Computed values

1. formation of Rh(SiH₃)(CO)₄ from RhH(CO)₄ and SiH₂ via gas-phase insertion: PBE0-D3(BJ)//ωB97X-D3(BJ) (remark: the same calculation in ωB97M-V missed its lab check on activation energies; a lower saddle may exist) TS enthalpy at 298 K relative to separated reactants (singlet pathway, step 1 of 2) -55.5 kJ/mol
2. gas-phase reaction Hf(CH3O)(MeCp)2(CH3) + Si(NH2)4 → Hf(MeCp)2(CH3)(NH2) + Si(NH2)3(OCH3), second reactant: a molecular model of an amino group; surface modeled: silicon nitride: ωB97M-V//ωB97X-D3(BJ) (remark: not checked against measurements) TS enthalpy at 298 K relative to separated reactants (singlet pathway, step 2 of 2) 32.2 kJ/mol
3. gas-phase ligand exchange Mo(CH2CHCH2)Cp(CO)2 + AlCl3 → Mo(CH2CHCH2)Cl(CO)2 + AlCpCl2: PW6B95-D3(BJ)//ωB97X-D3(BJ) (remark: not checked against measurements) TS enthalpy at 298 K relative to separated reactants (singlet pathway, step 1 of 2) 22.7 kJ/mol
4. bimolecular gas-phase exchange MoF₆ + AlI₃ → MoF₅I + AlFI₂: PBE0-D3(BJ)//ωB97X-D3(BJ) (ωB97X-V for some structures) (remark: not checked against measurements) TS enthalpy at 298 K relative to separated reactants (singlet pathway, step 2 of 2) -6.4 kJ/mol
5. the gas-phase silylation RhCl(PF3)2 + Si2H6 → Rh(SiH3)(PF3)2 + SiH3Cl: r2SCAN-D4//ωB97X-D3(BJ) (remark: not checked against measurements; a far lower saddle may exist) TS enthalpy at 298 K relative to separated reactants (singlet pathway, step 2 of 2) -88.8 kJ/mol
6. the gas-phase ligand exchange BF3 + BCl3 → BClF2 + BCl2F: PW6B95-D3(BJ)//ωB97X-D3(BJ) (remark: not checked against measurements) TS enthalpy at 298 K relative to separated reactants (singlet pathway, step 2 of 2) 60.6 kJ/mol
7. bimolecular gas-phase exchange MoF₆ + AlCl₃ → MoClF₅ + AlCl₂F: PW6B95-D3(BJ)//ωB97X-D3(BJ) (remark: not checked against measurements) TS enthalpy at 298 K relative to separated reactants (singlet pathway, step 2 of 2) -8.3 kJ/mol
8. gas-phase ligand exchange Rh(acac)(cod) + AlH3 → RhH(cod) + AlH2(acac), acac: acetylacetonate, cod: 1,5-cyclooctadiene: r2SCAN-D4//ωB97X-D3(BJ) (remark: not checked against measurements; a lower saddle may exist) TS enthalpy at 298 K relative to separated reactants (singlet pathway, step 2 of 2) -127.1 kJ/mol